* Cs₆AuCuO₂ [P-6m2], neutral Cs vacancy defect (VCs) (site 2 of 2), 30-atom simulation cell: PBE+U net spin moment of the cell 1 μB, largest spin moment on one atom 0.244 μB
* Hf₂Nb₂C₂PN [I4/mmm]: PET-OMat-S (machine-learned potential) (remark: doubtful: the cell and its end members may not have kept one structure) energy of mixing from HfNbCN and HfNbCP in the P4/mmm structure 44.19 meV/atom
* bismuth (Bi), (11-20) film, thickness ≈ 9 Å: PBEsol (remark: doubtful) density of states within about 0.2 eV of the Fermi level 0.264 states/eV per atom
* BaSrTi2O6 [Cm]: PBEsol volume 12.2 Å³/atom
* Hg8SeSTe6 [Amm2]: Stillinger-Weber (force field) bulk modulus 46 GPa
* ordered InSe₀.₅S₀.₅ [R3m], sheet, N = 3 layers: PBE+D3(BJ) mean distance to the nearest neighbour 2.593 Å, height between the outermost atoms 21.64 Å, mean spacing of the layers 8.184 Å
* WReS₄ [Cm]: LDA (remark: doubtful: it includes the strain energy of another functional's geometry) formation energy -0.73 eV/atom
* Zr₄Co₇Si₆ [Im-3m], Sn-for-Si substitution (SnSi), 16.7% Sn-doped: r2SCAN density of states within about 0.4 eV of the Fermi level 0.364 states/eV per atom